Simulation summary

Au₄KSn₆ (Fddd, No. 70) (r2SCAN structure, axes a < b < c) was studied in r2SCAN + SOC + Boltzmann transport with a constant mean free path (remark: the same calculation in r2SCAN missed its lab check; so anisotropic that a polycrystal's value can lie far from the mean), where its apparent Hall density at T = 295 K based on the magnitude of the average RH equals 0.708 ×10²² cm⁻³ and its Hall mobility μH at 295 K per nanometer of mean free path equals 3.06 cm²/(V s).

Within PBEsol + Boltzmann transport with a constant mean free path, Al₂LiPd (Fm3̄m, No. 225) (r2SCAN structure) (remark: the same calculation in r2SCAN missed its lab check) is found to have an apparent Hall density at T = 295 K based on the magnitude of the average RH of 2.75 ×10²² cm⁻³ and a Hall mobility μH at 295 K per nanometer of mean free path of 2.11 cm²/(V s).

Within PBEsol + Boltzmann transport with a constant mean free path, C49 Si₂Zr (r2SCAN structure, axes c < a < b) (remark: the same calculation in r2SCAN missed its lab check; so anisotropic that a polycrystal's value can lie far from the mean) is found to have an apparent Hall density at T = 295 K based on the magnitude of the average RH of 0.450 ×10²² cm⁻³ and a Hall mobility μH at 295 K per nanometer of mean free path of 5.93 cm²/(V s).

HfOsP (P6̄2m, No. 189) (r2SCAN structure) was studied in HSE06 + Boltzmann transport with a constant mean free path (remark: the same calculation in r2SCAN missed its lab check; so anisotropic that a polycrystal's value can lie far from the mean), where its apparent Hall density at T = 295 K based on the magnitude of the average RH equals 1.00 ×10²² cm⁻³ and its Hall mobility μH at 295 K per nanometer of mean free path equals 3.53 cm²/(V s).

NbRh (P2/m, No. 10) (r2SCAN structure, axes b < a < c) was studied in r2SCAN + SOC + Boltzmann transport with a constant mean free path (remark: the same calculation in r2SCAN missed its lab check; the lattice has imaginary phonons at 295 K in one or more functionals), where its apparent Hall density at T = 295 K based on the magnitude of the average RH equals 10.3 ×10²² cm⁻³ and its Hall mobility μH at 295 K per nanometer of mean free path equals 0.767 cm²/(V s).

B₃Ru₇ (P6₃mc, No. 186) (r2SCAN structure) was studied in r2SCAN + SOC + Boltzmann transport with a constant mean free path (remark: the same calculation in r2SCAN missed its lab check), where its apparent Hall density at T = 295 K based on the magnitude of the average RH equals 2.79 ×10²² cm⁻³ and its Hall mobility μH at 295 K per nanometer of mean free path equals 1.45 cm²/(V s).

TeTl (I4/mcm, No. 140) (r2SCAN structure) was studied in HSE06 + Boltzmann transport with a constant mean free path (remark: the same calculation in r2SCAN missed its lab check; without dispersion, so weakly bound layers or chains may lie too far apart; so anisotropic that a polycrystal's value can lie far from the mean), where its apparent Hall density at T = 295 K based on the magnitude of the average RH equals 0.288 ×10²² cm⁻³ and its Hall mobility μH at 295 K per nanometer of mean free path equals 3.85 cm²/(V s).

Within r2SCAN + Boltzmann transport with a constant mean free path, Al₃Ru₂ (I4/mmm, No. 139) (r2SCAN structure) (remark: this method missed its lab check; so anisotropic that a polycrystal's value can lie far from the mean) is found to have an apparent Hall density at T = 295 K based on the magnitude of the average RH of 1.95 ×10²² cm⁻³ and a Hall mobility μH at 295 K per nanometer of mean free path of 1.89 cm²/(V s).